Relaxed structures from a DFT study of the aqueous cleavage of the Hf-O bond of Hf(OH)3-OY(OH)2(H2O) (a cluster model of doped or mixed HfO2) by acid hydrolysis with H3O⁺; 3 further explicit waters, hydrolysis

They can include metastable forms and fragments. Learned potentials proposed many of the starting structures.

The reactants' complex (16 H, 1 Hf, 11 O and 1 Y atoms, charge +1, singlet), relaxed in B3LYP-D4 in a continuum of water:
29
pbc="F F F"
O -2.195 0.058 -0.381
Y -0.725 -1.855 0.004
O 0.093 -3.737 0.387
O -2.694 -2.914 -0.851
O 1.129 -0.576 0.346
Hf 1.129 1.578 0.545
O -0.053 1.402 -1.221
O 2.789 1.616 1.711
O -0.26 1.282 2.041
O 0.885 3.602 0.476
O -1.269 -1.112 2.174
O 2.784 1.618 -1.114
O -0.127 -1.075 -2.178
H -2.628 0.43 0.402
H 0.332 -4.654 0.554
H -2.688 -3.836 -1.154
H -3.334 -2.447 -1.412
H -0.152 2.176 -1.791
H -1.541 0.747 -0.691
H -0.705 2.027 2.469
H 0.203 4.069 -0.024
H 3.722 1.656 1.466
H 3.618 2.075 -0.919
H -0.893 -1.602 2.921
H -0.908 -0.164 2.235
H 1.787 -1.007 0.912
H 2.519 1.902 -2.003
H -0.031 -0.087 -2.021
H -0.786 -1.174 -2.882
